Calculated properties

Mo₂CoNiGe₂ (No. 26) / PET-OMat-S (machine-learned potential) / transverse speed of sound in a polycrystal: 3.097 km/s / elastic Debye temperature: 432.8 K